DFT results

According to r²SCAN, SmYGe₂ [Cmcm, orthorhombic] has a bulk modulus K of 80 GPa. At the r²SCAN level, the ilmenite MgSnO₃ (0001) surface shows a depth of the valence band maximum below the vacuum level in semilocal DFT of 6.22 eV and an EA (semi-local DFT) of 2.69 eV. At the HSE06 level, ScGaO₃ [P6₃/mmc, hexagonal] shows a calculated bandgap energy of 4.7 eV. At the r²SCAN level, CsTlTe [P2₁/m, monoclinic] shows a formation energy per atom of -0.8 eV atom⁻¹. According to the study of adsorption in HSE06+D4 (starting from r2SCAN's structures), the (100) surface of CaGeO3 wollastonite [P-1] (slab: large) has a HSE06-D4 adsorption energy of OH of 2.11 eV. At the r2SCAN+rVV10 level, the PtRuP₈F₂₄ (110) surface [C2, monoclinic] (remark: perhaps lowered by a distortion) shows a γ_surf of 0.1 J/m². At the r2SCAN+rVV10 level, the TbYB₄ (10-12) surface [P6/mmm, hexagonal] shows a work function of 3.3 eV. According to LDA, MgZrCu4 [F-43m] has a modulus of rigidity (G) of 65 GPa and a modulus of elasticity in tension of 171 GPa. At the r²SCAN level, MnGaO₃ [P-1, triclinic] shows a ρ_calc of 5.75 g/cm3, a decomposition energy (negative if stable) of 43 meV/atom and an atomization energy per atom of 4.96 eV atom⁻¹. According to r²SCAN, LiHfCu4 [F-43m] has a bulk modulus K of 127 GPa. According to r2SCAN+rVV10, PbPdO2 [Imma] has a ρ_calc of 9.61 g/cm3, a decomposition energy (negative if stable) of -21 meV/atom and an atomization energy per atom of 4.28 eV atom⁻¹. At the r2SCANh level, Ca₁₆HgTi₁₅O₄₈ [P-1, triclinic] shows a calculated bandgap energy of 1.6 eV. At the r²SCAN level, NdEuNi₄ [F-43m, cubic] (remark: 4f moments left out) shows a magnetic moment of 1.1 μB per atom. According to r²SCAN, the (100) surface of Sr10Ca2Al14O32Te [I-4] has a γ_surf of 1.1 J/m². At the r²SCAN level, Ga5Cr(BO3)6 [P-1] shows a modulus of rigidity (G) of 119 GPa and a modulus of elasticity in tension of 302 GPa. At the r²SCAN level, CaBi₂Se₄ [Imma, orthorhombic] shows a modulus of rigidity (G) of 26 GPa and a modulus of elasticity in tension of 64 GPa. According to G₀W₀@r2SCAN, MgAl₂Te₄ [I-4, tetragonal] (start: r²SCAN) has a minimum direct gap from r²SCAN-based G₀W₀ of 3.54 eV and a r2SCAN-based G0W0 direct–fundamental gap difference of 0.00 eV. At the r²SCAN level, the Nb₃Co₃CuInSn₂ (121) surface [Imm2, orthorhombic] (NM calculation) (remark: may be polar) shows a γ_surf of 2.2 J/m². According to r²SCAN, KNaNi₂Rh₂AlSi₃ [P4mm, tetragonal] has a modulus of rigidity (G) of 28 GPa and a modulus of elasticity in tension of 68 GPa. At the r²SCAN level, the Ti₃Re₂AuHg (010) surface [Cmmm, orthorhombic] (slab: large) shows an adsorption energy E_ads of H at the r2SCAN level of 0.08 eV. At the the study of doping limits (r2SCAN+rVV10, against HSE06's band edges) level, CdInAsTe [R3m] shows a p-type doping limit above the VBM of 0.19 eV and a CBM energy minus n-type Fermi-level pinning energy of -0.88 eV. According to the study of doping limits (r2SCAN+rVV10, against HSE06's band edges), Al4SbAs3 [P-43m] has a CBM energy minus n-type Fermi-level pinning energy of -0.89 eV and a p-type doping limit above the VBM of -0.35 eV. According to r²SCAN, Zr2N [Fd-3m] has a magnetic moment of 0.0 μB per atom. According to HSE06, K₂Mo₃O₁₀ [Pnma, orthorhombic] has a calculated minimum direct band gap of 4.37 eV.